Formula, Space group, Theory, Shear modulus [GPa], Young's modulus [GPa]
Ti3GaN, Cmcm, r²SCAN, 114, 279